First-principles data

At the HSE06-D3(BJ)//r2SCAN+rVV10 level, the etch step *AlF + *O + HF(g) + H2O(g) → *AlF-F + *O-H + H2O(g), where F is shared with Al (HF splitting its H-F bond over AlF and O, with H2O as the proton's relay) on fluorinated α-Al2O3(0001), with 5.1 terminal F and 5.1 bridging F per nm² (at a site with one Al that starts bonded to O at 1.78, O at 1.80, O at 1.88, O at 1.92, O at 1.97 and F at 1.89 Å, 1.37 nm² cell) shows a calculated pre-reaction bandgap of the thin slab with surface states of 7.61 eV, a highest occupied orbital energy of the initial slab on the absolute vacuum scale of -11.20 eV and a lowest unoccupied level of the slab relative to the vacuum level before reaction of -3.60 eV.

At the HSE06-D3(BJ)//r2SCAN+rVV10 level, the etch step (*Si)2(*SiH)SiH + F2(g) → (*Si)(*SiH)SiHF + *SiF (F2 breaking the Si-Si back bond; doped with P; P in place of a subsurface Si, two bonds from the site) on (100) silicon with a 2×1 dimer reconstruction and every dimer atom singly H-terminated (1.18 nm² cell) (remark: for very heavy doping, and the dopant's effect is uncertain by about 0.1 eV; its electronic state is in doubt; its k-points omit Γ, so the gap may be too wide) shows a calculated E$_{LUMO}$ − E$_{HOMO}$ of the reacted thin slab (surface states counted, any gas product removed) of 0.22 eV, a highest occupied orbital energy ε$_{HOMO}$ of the slab relative to E$_{vac}$ (post-step, any volatile product removed) of -3.80 eV and an E$_{LUMO}$ of the reacted slab (E$_{vac}$ = 0, any gas product removed) of -3.58 eV.

At the HSE06-D3(BJ)//r2SCAN+rVV10 level, the reaction O-Zr(NEtMe)2(OH)* + H2O → O-Zr(NEtMe)(OH)2* + HNEtMe (co-reactant's ligand exchange; following O-H* + Zr(NEtMe)4 → O-Zr(NEtMe)3* + HNEtMe and then O-Zr(NEtMe)3* + H2O → O-Zr(NEtMe)2(OH)* + HNEtMe; the grafted Zr is bonded to one O and one OH of the surface) on α-cristobalite SiO$_2$(101) surface with 4.9 single silanol groups/nm² (1.63 nm² cell) shows a calculated pre-reaction bandgap of the thin slab with surface states included of 4.51 eV, a top of the slab's occupied states referenced to vacuum before the step of -5.69 eV, a slab LUMO energy relative to vacuum before the reaction step of -1.18 eV, a calculated E$_{gap}$ (thin slab, incl. surface states, TS) of 4.82 eV, a calculated electronic gap of the thin slab model with its surface states following the reaction and release of any volatile product of 4.98 eV and a highest occupied orbital energy E$_{HOMO}$ of the reacted slab (vacuum level at zero, any gaseous product desorbed) of -6.07 eV.

At the r2SCAN+rVV10 level, the etch step (*N)SiF3 + HF(g) → *NH + SiF4(g) (HF breaking the last Si-N back bond; once the site has reacted with 2 HF; the site also has a dative bond to *NH2) on β-Si$_3$N$_4$(10$\bar{1}$0) with 4.5 × 10¹⁴ NH$_2$/cm² and 4.5 × 10¹⁴ NH/cm² (1.32 nm² cell) shows a calculated pre-reaction bandgap of the thin slab with surface states of 4.09 eV, a calculated electronic gap of the thin slab model at the TS geometry, counting surface states of 4.14 eV and a calculated E$_{LUMO}$ − E$_{HOMO}$ of the reacted thin slab (surface states counted, any gas product removed) of 4.04 eV.